First-principles data

Sc$_{4}$Hf$_{3}$O$_{12}$ (No. 2), gallium in an interstitial position ($\mathrm{Ga_{i}}$) by the study of a defect (r2SCAN, against HSE06's band edges) → E$_{form}$ (mid-gap Fermi level, growth conditions favoring the defect) 1.36 eV, interstitial E$_{f}$ at E$_{F}$ = E$_{g}$/2 (elemental chemical potential) 1.36 eV
AgCdInS$_{3}$ (No. 33) by hybrid DFT (HSE06) → calculated direct band gap 1.73 eV, calculated band gap including spin-orbit coupling 1.72 eV